Calculated properties

formula & space group & case & functional & remark & result \\
\hline
monoclinic HfO2 & P21/c, No. 14 & vacancy–H defect pair (Vac(Hf)–H(i)), μ_tot(q = -2) = 1 μB, μ_tot(q = -3) = 0 μB & HISS & one charge is never the lowest (negative U); such values missed their lab check & vertical transition energy for radiative electron capture, initial charge state -2 2.63 eV; vertical photoionisation energy for electron release from charge state -3 5.96 eV \\
α-BeO & - & substitutional Ag impurity at the Be site & G0W0 from r2SCAN + r2SCAN relaxation energies & less sure for a partly filled d or f shell; an unsure finite-size correction; the host's gap may be too narrow; not converged with the cell's size; not checked against measurements & (-1/-3) defect level above the top of the valence band 10.03 eV \\
amorphous In-Zn mixed oxide with a molar In-to-Zn ratio of 2:1 & - & O atom (of a hydroxyl; neighbours Zn at 2.13 Å (which has 5 O), In at 2.17 Å (6 O), In at 2.27 Å (6 O); H at 0.978 Å; 0.98 Å from the defect) at interstitial H (charge +1; as a hydroxyl; nearest metals Zn at 2.4 Å, In at 2.5 Å, Zn at 2.5 Å, In at 2.9 Å and Zn at 3.1 Å) & LAK with a full core hole on r2SCAN geometries & such values missed their lab check; a learned potential made the glass & O K-edge XANES onset shift (same atom, with defect minus without) 2.09 eV; shift in the center of gravity of the O K-edge absorption relative to the same atom without the defect 0.87 eV \\
bare Cu(111) & - & Cl atom (bonded to W) of intact adsorbed WCl5, coverage 1.14 per nm² & r2SCAN ΔSCF on r2SCAN+rVV10 geometries & not checked against measurements; may be in another magnetic state & Cl 2p3/2 BE shift, initial-state part (adsorbate-free surface WF added, reference: Cl bonded to H in gas-phase HCl) -0.55 eV \\
Ge(100)-(2×1):H,OH with one of each on every dimer and all OH along the same edge of the row & - & surface O atom (bonded to Ge, and to Si of the adsorbate; level with the adsorbate-free surface's top heavy atom) beside the adsorbed product of the step O-H* + SiH2(NEt2)2 → O-SiH2(NEt2)* + HNEt2, surface coverage 0.78 nm⁻² & r2SCAN+rVV10 & the product may have lower forms & O-Ge bond distance 1.80 Å; bond length between surface O and adsorbate Si 1.62 Å \\
one Na atom on free-standing graphene with a single C vacancy, at 2% biaxial tension & - & - & r2SCAN+rVV10 & this method missed its lab check & energy relative to an adatom on the pristine sheet at its deepest site -1.14 eV \\
amorphous In-Zn oxide (In:Zn = 5:1) & - & In atom (bonded to 5 O at 2.03 to 2.29 Å), defect-free, quenched sample 3 & LAK on r2SCAN geometries & such values missed their lab check, which had only other elements; a learned potential made the glass & quadrupole coupling constant C_Q of ¹¹⁵In -404 MHz \\
Ti2AlN & P63/mmc & Os migration by the vacancy mechanism, on Al's site, paired with a vacancy of Al & DFT-r2SCAN & not checked against measurements & impurity–vacancy binding energy (positive if attractive) 0.10 eV \\